DFT results

[LAK + Landauer transport] Σ11 (113) symmetric tilt grain boundary about the [1-10] axis in fluorite CoSi2, with Mg substituting for Co, 1.07 solute atoms/nm² (remark: the same calculation in r2SCAN missed its lab check on pure metals' clean boundaries; may not be converged): ΔRA relative to the clean boundary = -0.070 fΩ m², resistance-area product = 2.00 fΩ m², average reflection probability R = 61.3 %, conductance per area from the Landauer formula = 0.3072 ×10¹⁵ S/m²
[PBEsol + Landauer transport] O_i at the asymmetric 104° (2 -3 5)/(-1 0 -1) GB in NiSi (MnP type), site no. 111 of 156 in order of increasing energy from a machine-learning potential, 0.79 solutes per nm² (remark: the same calculation in r2SCAN missed its lab check on pure metals' clean boundaries; may depend on the cell's size; may not be converged): ΔRA relative to the clean boundary = 0.2 fΩ m², resistance-area product = 2.05 fΩ m², average reflection probability R for electrons incident from the (2 -3 5) grain = 53.6 %, average reflection probability R for electrons incident from the (-1 0 -1) grain = 57.2 %, conductance per area from the Landauer formula = 0.2707 ×10¹⁵ S/m²
[PBEsol + Landauer transport] interstitial B at the Σ5 (210)[001] symmetric tilt grain boundary in L12 Al3Sc, 0.89 solute atoms per nm² (remark: the same calculation in r2SCAN missed its lab check on pure metals' clean boundaries; may not be converged): ΔRA relative to the clean boundary = 0.21 fΩ m², resistance-area product = 1.69 fΩ m², average reflection probability R = 49.5 %, conductance per area from the Landauer formula = 0.2924 ×10¹⁵ S/m²
[r2SCAN + Landauer transport] Si at the Σ3 STGB (boundary plane (111), tilt axis [1-10]) in bcc Mo, taking the place of molybdenum atoms, 5.82 solute atoms per square nanometre (remark: this method missed its lab check on pure metals' clean boundaries; may not be converged): ΔRA relative to the clean boundary = 0.745 fΩ m², resistance-area product = 1.53 fΩ m², average reflection probability R = 64.9 %, conductance per area from the Landauer formula = 0.4244 ×10¹⁵ S/m²
[r2SCAN + Landauer transport] Al occupying Si sites at the (113) twin plane in C54 TiSi2, 1.4 solute atoms per nm², with a the shortest axis and c the longest (remark: this method missed its lab check on pure metals' clean boundaries; may not be converged): ΔRA relative to the clean boundary = 0.050 fΩ m², resistance-area product = 1.72 fΩ m², average reflection probability R = 50.8 %, conductance per area from the Landauer formula = 0.2956 ×10¹⁵ S/m²
[LAK + Landauer transport] P at the Σ3 (111)[1-10] symmetric tilt grain boundary (coherent twin) in fcc Cu, substituting for Cu, 1.51 solute atoms per nm² (remark: the same calculation in r2SCAN missed its lab check on pure metals' clean boundaries; the solute hardly binds there; the solute's site lies off the boundary plane; may not be converged): ΔRA relative to the clean boundary = 0.139 fΩ m², resistance-area product = 0.165 fΩ m², average reflection probability R = 15.5 %, conductance per area from the Landauer formula = 0.9419 ×10¹⁵ S/m²
[LAK + Landauer transport] (101)[010] symmetric tilt grain boundary in θ-CuAl2 doped with interstitial boron, 1.08 solute atoms/nm² (remark: the same calculation in r2SCAN missed its lab check on pure metals' clean boundaries; a lower structure of the clean boundary exists; may not be converged): ΔRA relative to the clean boundary = 0.075 fΩ m², resistance-area product = 0.752 fΩ m², average reflection probability R = 41.9 %, conductance per area from the Landauer formula = 0.5568 ×10¹⁵ S/m²
[r2SCAN + Landauer transport] Σ9 (221) symmetric tilt grain boundary about the [1-10] axis in CsCl-type RuAl with S in place of Al, 1.25 solute atoms/nm² (remark: this method missed its lab check on pure metals' clean boundaries; may not be converged): ΔRA relative to the clean boundary = 0.048 fΩ m², resistance-area product = 0.898 fΩ m², average reflection probability R = 55.3 %, conductance per area from the Landauer formula = 0.6161 ×10¹⁵ S/m²
[LAK + Landauer transport] Cl substituting for Al at the Σ5 (210)[001] symmetric tilt grain boundary in CsCl-type NiAl, 1.36 solute atoms per nm² (remark: the same calculation in r2SCAN missed its lab check on pure metals' clean boundaries; may not be converged): ΔRA relative to the clean boundary = 0.102 fΩ m², resistance-area product = 0.953 fΩ m², average reflection probability R = 49.1 %, conductance per area from the Landauer formula = 0.5156 ×10¹⁵ S/m²
[LAK + Landauer transport] P guest atoms at the symmetric (10-13)[1-210] tilt boundary of hcp Ru, taking the place of ruthenium atoms, 4.5 solute atoms per square nanometre (remark: the same calculation in r2SCAN missed its lab check on pure metals' clean boundaries; may not be converged): ΔRA relative to the clean boundary = 0.323 fΩ m², resistance-area product = 0.642 fΩ m², average reflection probability R = 53.1 %, conductance per area from the Landauer formula = 0.8281 ×10¹⁵ S/m²
[r2SCAN + Landauer transport] Co at the Σ7 (321)[-111] symmetric tilt grain boundary in fcc Rh, substituting for Rh, 3.7 solute atoms per nm² (remark: this method missed its lab check on pure metals' clean boundaries; what a magnetic solute adds depends strongly on the functional; may not be converged): ΔRA relative to the clean boundary = -0.022 fΩ m², resistance-area product = 0.481 fΩ m², average reflection probability R = 52.6 %, conductance per area from the Landauer formula = 1.094 ×10¹⁵ S/m²
[PBEsol + spin-orbit coupling + Landauer transport] B at the Σ9 symmetric tilt GB in fcc Ir with boundary plane (221) and tilt axis [1-10], interstitially segregated, 4.51 solute atoms per square nanometre (remark: the same calculation in r2SCAN missed its lab check on pure metals' clean boundaries; may not be converged): ΔRA relative to the clean boundary = 0.020 fΩ m², resistance-area product = 0.692 fΩ m², average reflection probability R = 56.5 %, conductance per area from the Landauer formula = 0.8159 ×10¹⁵ S/m²
[r2SCAN + Landauer transport] O interstitial at the asymmetric Σ75 (3 -4 0)/(2 -11 10) grain boundary in bcc W (52.2°), site no. 15 of 117 in order of increasing energy from a machine-learning potential, 0.66 solutes per nm² (remark: this method missed its lab check on pure metals' clean boundaries): ΔRA relative to the clean boundary = 0.006 fΩ m², resistance-area product = 1.63 fΩ m², average reflection probability R for electrons incident from the (3 -4 0) grain = 56.9 %, average reflection probability R for electrons incident from the (2 -11 10) grain = 57.3 %, conductance per area from the Landauer formula = 0.3499 ×10¹⁵ S/m²